Simulation summary

| formula | space group | system | theory | remark | result |
|---|---|---|---|---|---|
| hexagonal Co | P6_3/mmc, No. 194 | B in an interstitial position (B(i)), FM order, B2H6/H2 atmosphere with 1 bar of each gas, with compound formation suppressed | r²SCAN on rescaled RPBE geometries | the same calculation in RPBE missed its lab check on heats of solution; this functional tends to overestimate metals' moments; beyond the dilute limit, so only a formal value | log10 of the boron solubility (atoms per host atom) at 400 °C -1.3; log10 of the boron solubility (atoms per host atom) at 800 °C 1.2 |
| hexagonal TaN | P-6m2, No. 187 | B in an interstitial position (B(i)), B kicks out one N and occupies its site, B2H6 and H2 partial pressures of 1 bar each, neglecting compound formation | r²SCAN+rVV10 on rescaled r²SCAN geometries | not checked against measurements | log10 of the boron solubility (atoms per host atom) at 100 °C -68.3; log10 of the boron solubility (atoms per host atom) at 400 °C -35.4; log10 of the boron solubility (atoms per host atom) at 800 °C -20.0 |
| cubic RuAl | Pm-3m, No. 221 | B in an interstitial position (B(i)), B2H6 and H2 partial pressures of 1 bar each, compound formation neglected | r²SCAN | not checked against measurements; beyond the dilute limit, so only a formal value | log10 of the boron solubility (atoms per host atom) at 400 °C -0.8; log10 of the boron solubility (atoms per host atom) at 800 °C 1.5 |
| cubic OsAl | Pm-3m, No. 221 | B in an interstitial position (B(i)), B2H6 and H2 partial pressures of 1 bar each, compound formation neglected | RPBE on rescaled r²SCAN geometries | not checked against measurements; beyond the dilute limit, so only a formal value | log10 of the boron solubility (atoms per host atom) at 400 °C -1.9; log10 of the boron solubility (atoms per host atom) at 800 °C 0.8 |
| Mo | Im-3m | B trapped at a vacancy, vacancies in equilibrium, under 1 bar each of B2H6 and H2, if no compound forms | RPBE on rescaled r²SCAN geometries | not checked against measurements | log10 of the boron solubility (atoms per host atom) at 100 °C -18.3; log10 of the boron solubility (atoms per host atom) at 400 °C -7.0 |
| hexagonal Ti2AlC | P6_3/mmc, No. 194 | B in an interstitial position (B(i)), B2H6 and H2 partial pressures of 1 bar each, compound formation neglected | PBEsol on rescaled r²SCAN geometries | not checked against measurements; beyond the dilute limit, so only a formal value | log10 of the boron solubility (atoms per host atom) at 100 °C 3.4; log10 of the boron solubility (atoms per host atom) at 400 °C 4.2; log10 of the boron solubility (atoms per host atom) at 800 °C 4.7 |
| Ir | Fm-3m | B trapped at a vacancy, vacancies in equilibrium, under 1 bar each of B2H6 and H2, if no compound forms | PBEsol on rescaled r²SCAN geometries | not checked against measurements; beyond the dilute limit, so only a formal value | log10 of the boron solubility (atoms per host atom) at 800 °C -0.9 |
| cubic W | Im-3m, No. 229 | B in an interstitial position (B(i)), B2H6 and H2 partial pressures of 1 bar each, compound formation neglected | RPBE on rescaled r²SCAN geometries | the same calculation in r2SCAN missed its lab check on heats of solution | log10 of the boron solubility (atoms per host atom) at 100 °C -21.7; log10 of the boron solubility (atoms per host atom) at 400 °C -9.6; log10 of the boron solubility (atoms per host atom) at 800 °C -3.9 |
| cubic Pt | Fm-3m, No. 225 | B–vacancy complex, equilibrated vacancies, P_B2H6 = P_H2 = 1 bar, provided no compound phase forms | r²SCAN+rVV10 on rescaled r²SCAN geometries | not checked against measurements; run without spin, though r2SCAN would give the crystal moments; beyond the dilute limit, so only a formal value | log10 of the boron solubility (atoms per host atom) at 100 °C 5.3; log10 of the boron solubility (atoms per host atom) at 400 °C 5.6; log10 of the boron solubility (atoms per host atom) at 800 °C 5.9 |